Simulation summary

With HSE06 with spin-orbit coupling where it matters, over all directions, we obtain for orthorhombic AlIn$_2$N$_3$ (space group Cmc2$_1$) an electron band mass of 0.18 m_e.
With HSE06 with spin-orbit coupling where it matters, over all directions, we obtain for rhombohedral Ga$_2$Sr$_3$O$_6$ (space group R3) (carriers: electrons) an electron band mass of 0.42 m_e.
Calculations on monoclinic SnBaS$_3$ (space group P2$_1$/c) with HSE06 with spin-orbit coupling where it matters, over all directions yield an electron band mass of 0.91 m_e.
With HSE06 with spin-orbit coupling where it matters, over all directions, we obtain for Ba2GeTe2Se2 (space group P21/m) an electron band mass of 0.60 m_e.
With HSE06 with spin-orbit coupling where it matters, over all directions, we obtain for Mg3Ga2Se6 (space group R3) an electron band mass of 0.27 m_e.
Calculations on SrCa2O3 (space group Immm) with HSE06 with spin-orbit coupling where it matters, over all directions yield an electron band mass of 0.54 m_e.
With HSE06 with spin-orbit coupling where it matters, over all directions, we obtain for rhombohedral Sn$_4$GeTe$_4$Se (space group R3m) an electron band mass of 0.17 m_e.
Calculations on cubic Al$_3$InSb$_4$ (space group P-43m) with HSE06 with spin-orbit coupling where it matters, over all directions yield an electron band mass of 0.30 m_e.
Calculations on monoclinic BaGeS$_3$ (space group P2$_1$/c) with HSE06 with spin-orbit coupling where it matters, over all directions yield an electron band mass of 0.97 m_e.
With HSE06 with spin-orbit coupling where it matters, over all directions, we obtain for orthorhombic Ga$_2$SrAs$_2$O$_7$ (space group Pnma) (carriers: electrons) an electron band mass of 1.32 m_e.
With r2SCAN+rVV10, without spin-orbit coupling, over all directions, we obtain for InGa2N3 (space group Cmc21) an electron band mass of 0.14 m_e.
With HSE06 with spin-orbit coupling where it matters, over all directions, we obtain for Mg2Ge2AsP3 (space group C2) an electron band mass of 0.37 m_e.